First-principles data

manganese vanadium selenide (MnV3Se8) (space group P-3m1) | r²SCAN+rVV10 | mean atomic volume 20.6 Å3/atom